Simulation summary

* Ge<sub>3</sub>Sn (space group P-3m1, no. 164), (10-10)-oriented surface, 3.6 Å layer with hydrogen surface passivation: PET-OMat-S (machine-learned potential) E<sub>surf</sub> with the bulk solid and H<sub>2</sub> molecules as reference states 0.224 J/m^2